Calculated properties

When Ir-site Pd (Pd(Ir)) in IrAl3 [P63/mmc, No. 194] (5.56% Pd) is calculated with r²SCAN, the density of electronic states g(E) within roughly 0.4 eV on either side of the Fermi level is 0.200 states/eV per atom.
We ran HSE on the (11-20) Y2TeS surface [R3m, No. 160] (7.9 Å film) and found that its density of electronic states g(E) within roughly 0.2 eV on either side of the Fermi level is 0.545 states/eV per atom.